DFT results

Task: estimate the r²SCAN result for V on C's site in 4H-SiC in P63mc (4H polytype, quasi-cubic (k) C site, neutral, 3 unpaired electrons, V relaxed off the site, like an interstitial beside a vacancy).
Answer: 4th shortest V···Si contact distance among Si atoms adjacent to V or to its initial position 2.82 angstrom and radial force constant for the 4th shortest V–Si contact (counting Si atoms neighbouring V or its unrelaxed site) -0.6 eV/Å²